V₂Cr₂Al (R3̄m) by DFT (r2SCAN) → unscreened intraband plasma energy 2.47 eV, minimum unscreened plasma energy over polarizations 2.06 eV, lowest plasmon energy ħω_pl 16.69 eV, solar absorptance αs (opaque) 46 %, light transmittance τv of a 10 nm layer 14 %, hyperbolic spectral bandwidth Δ(ħω) 0.00 eV
Zr₃RhPt₂Zn₃ (P6̄2m) by DFT (r2SCAN) → unscreened intraband plasma energy 3.30 eV, minimum unscreened plasma energy over polarizations 2.98 eV, lowest plasmon energy ħω_pl 13.97 eV, solar absorptance αs (opaque) 43 %, light transmittance τv of a 10 nm layer 21 %, hyperbolic spectral bandwidth Δ(ħω) 0.00 eV
Mg5Pd6Ga (Immm) by DFT (r2SCAN) → unscreened intraband plasma energy 6.62 eV, minimum unscreened plasma energy over polarizations 6.25 eV, lowest plasmon energy ħω_pl 12.43 eV, Q_LSP (−ε′/ε″) at 633 nm 1.4, solar absorptance αs (opaque) 25 %, light transmittance τv of a 10 nm layer 48 %
HfMnSi (P6̄2m) by DFT (r2SCAN) → unscreened intraband plasma energy 2.18 eV, minimum unscreened plasma energy over polarizations 1.56 eV, lowest plasmon energy ħω_pl 18.65 eV, solar absorptance αs (opaque) 47 %, light transmittance τv of a 10 nm layer 24 %, hyperbolic spectral bandwidth Δ(ħω) 0.00 eV
Pd₆SnSb (P4/mmm) by DFT (r2SCAN) → unscreened intraband plasma energy 3.71 eV, minimum unscreened plasma energy over polarizations 3.22 eV, lowest plasmon energy ħω_pl 13.71 eV, Q_LSP (−ε′/ε″) at 633 nm 0.24, solar absorptance αs (opaque) 37 %, light transmittance τv of a 10 nm layer 16 %
EuCuAs (P6₃/mmc) by DFT (r2SCAN) → unscreened intraband plasma energy 1.59 eV, minimum unscreened plasma energy over polarizations 0.99 eV, lowest plasmon energy ħω_pl 13.72 eV, solar absorptance αs (opaque) 63 %, light transmittance τv of a 10 nm layer 28 %, hyperbolic spectral bandwidth Δ(ħω) 0.00 eV
Sr₆PtAu₅ (Cmmm) by DFT (r2SCAN) → unscreened intraband plasma energy 5.52 eV, minimum unscreened plasma energy over polarizations 5.43 eV, lowest plasmon energy ħω_pl 9.93 eV, solar absorptance αs (opaque) 41 %, light transmittance τv of a 10 nm layer 50 %, hyperbolic spectral bandwidth Δ(ħω) 0.00 eV
Ba5InI4 (I4/m) by r²SCAN+rVV10 → unscreened intraband plasma energy 1.83 eV, minimum unscreened plasma energy over polarizations 1.67 eV, lowest plasmon energy ħω_pl 10.03 eV, solar absorptance αs (opaque) 66 %, light transmittance τv of a 10 nm layer 63 %, hyperbolic spectral bandwidth Δ(ħω) 0.00 eV